DFT results

Task: estimate the rev-vdW-DF2 result for Mo4S3Te5 in Cm (remark: doubtful: the gap is so narrow that the bands may be inverted).
Answer: directional harmonic mean hole mass ⟨1/m_h*⟩⁻¹ 1.334 m0

Task: estimate the LDA result for InPS₂Se₂ in C2.
Answer: directional harmonic mean hole mass ⟨1/m_h*⟩⁻¹ 0.625 m0